HSE06 ΔSCF on r²SCAN geometries predicts that an O atom (neighbours In at 2.05 Å (which has 5 O), Zn at 2.05 Å (4 O), Zn at 2.06 Å (4 O), In at 2.16 Å (5 O); 2.5 Å from the defect) at an O vacancy (charge +2; the missing O was bonded to 2 In and 2 Zn; nearest metals In at 2.3 Å, In at 2.5 Å, Zn at 2.5 Å, Zn at 2.7 Å and Zn at 2.8 Å) in amorphous In-Ga-Zn oxide (In:Ga:Zn = 5:1:3) (remark: not checked against measurements; a learned potential made the glass; includes a lasting rearrangement of the glass; without the cell's charged background, about 0.2 eV higher per unit of positive charge) has an O 1s binding energy relative to the average for oxygen in the defect-free film of 0.92 eV. r²SCAN ΔSCF on HSE06 geometries predicts that an O atom (bonded to 3 Al at 1.77 to 1.79 Å; 1.7 Å from the defect's centre; 3.7 Å into the amorphous Al2O3 from the interface) at an O vacancy with added H (charge +3; 3.7 Å into the amorphous Al2O3 from the interface) in a stack of amorphous Al2O3 film on amorphous InGaZn4O7 (remark: atoms' shifts narrowly missed their lab check; one small model of the interface; includes a wider rearrangement of the stack; atoms move off their sites; the passivant doesn't stay bonded at the defect; a lower structure may be missing) has an O 1s core-level shift with respect to the mean binding energy in the interior of a-Al2O3 without the defect of 1.59 eV. HSE06 ΔSCF on r²SCAN geometries gives the O atom (of those within 4 Å) whose 1s level changes most at interstitial H (charge -1) in amorphous In-Zn-O with In:Zn = 1:1 (remark: not checked against measurements; a learned potential made the glass; without the cell's charged background, about 0.2 eV higher per unit of positive charge; some sites may ionize in a larger cell; some sites aren't minima in HSE06; some sites include a lasting rearrangement of the glass; most sites probably have a lower form) a ΔEB(O 1s) relative to the O average in the defect-free film (mean of 29 sites) of -0.37 eV, a lowest O 1s core-level shift among 29 sites, relative to the mean O 1s binding energy of the defect-free film of -1.12 eV, an O 1s chemical shift with respect to the average O 1s binding energy in the defect-free film, highest of 29 sites of 0.35 eV, a site-averaged oxygen 1s core-electron binding energy shift (ΔCEBE) for the 4 sites bonded to 2 indium and 1 zinc atoms, relative to the oxygen mean in the defect-free film of -0.55 eV, a site-averaged oxygen 1s core-electron binding energy shift (ΔCEBE) for the 5 sites bonded to 2 indium and 2 zinc atoms, relative to the oxygen mean in the defect-free film of -0.32 eV and a mean O 1s core-level binding-energy shift over the 6 sites bonded to 3 In (relative to the O mean in the defect-free film) of -0.57 eV. LAK ΔSCF on r²SCAN geometries gives an O atom (of a hydroxyl; neighbours Zn at 1.98 Å (which has 4 O), In at 2.31 Å (5 O), In at 2.49 Å (5 O); H at 0.978 Å; 0.98 Å from the defect) at interstitial H (charge -1; as a hydroxyl; nearest metals Zn at 2.4 Å, In at 2.5 Å, Zn at 2.7 Å, In at 2.9 Å and In at 3.0 Å) in amorphous In-Ga-Zn-O (In:Ga:Zn = 2:1:2) (remark: a learned potential made the glass; it may ionize in a larger cell; metals trap two of the electrons, and in HSE06 such forms are almost never as stable as charge +1; without the cell's charged background, about 0.2 eV higher per unit of positive charge) an O 1s binding energy relative to the average for oxygen in the defect-free film of 1.05 eV.